Task: estimate the one-shot HSE06 on r2SCAN+rVV10 orbitals and geometries result for a slab model of the tetragonal HfO2 (101) surface (P42/nmc, free-standing, 6 cation layers) (indexed with a = 3.6 Å, b = 3.6 Å, c = 5.2 Å, clean slab, 2 Hf replaced by Al in the middle layers, with 1 O vacancy, per 45 Å² cell) (remark: not checked against measurements; the doped film is only metastable).
Answer: E_sol(Al) w.r.t. α-Al₂O₃ and monoclinic HfO2 1.060 eV per Al